Calculated properties

## amorphous Si3N4 with 4.3 NH2 and 4.3 NH per nm², reaction N-H* + SiMe3(NMe2) → N-SiMe3* + HNMe2 (first ligand exchange), 1.16 nm² slab cell
rev-vdW-DF2//r²SCAN+rVV10 results
remark: not checked against measurements; its edge-sharing tetrahedra may be unusually reactive; one patch of a glass that a learned potential made
net reaction energy including product desorption, from separated reactants to separated products: -0.34 eV
E(adsorbed products) − E(separated reactants), before desorption: -0.78 eV
energy needed to release the adsorbed product into the gas phase: 0.45 eV

## H* + TiCl4* → HCl* + TiCl3* on Si-terminated C54-structured TiSi2(111)
RPBE//rev-vdW-DF2 results
remark: this method puts whole depositions too far uphill
reaction energy for separately adsorbed reactants and products: 0.42 eV

## Mo(CO)2(a) → Mo(CO)(a) + CO(a) on the molybdenum (110) surface
optB88-vdW//rev-vdW-DF2 results
remark: this method puts whole depositions too far uphill
reaction energy for separately adsorbed reactants and products: 0.44 eV

## pristine TiN(100), reaction [CH3O]* + Ru(EtCp)2 → EtCp* + [CH3O]Ru(EtCp)* (Ru(EtCp)2 = bis(ethylcyclopentadienyl)ruthenium) at a full inhibitor layer of trimethoxy(phenyl)silane (bound by SiPh(OMe)3 → SiC8H11O2* + CH3O*; 1.1 per nm²), less one molecule per cell,, lateral cell area: 1.78 nm²
optB88-vdW//r²SCAN+rVV10 results
remark: not checked against measurements
reaction energy to the adsorbed products, relative to the separated reactants: 0.27 eV